First-principles data

According to r2SCAN+rVV10, LiTlPm2S4 (space group Cmcm) has an electron band mass of 0.67 m0.
At the r2SCAN+rVV10 level, KTl3Br4 (space group Cmmm) shows a mean energy of the filled bromine 4p states measured from the valence band edge of -2.10 eV.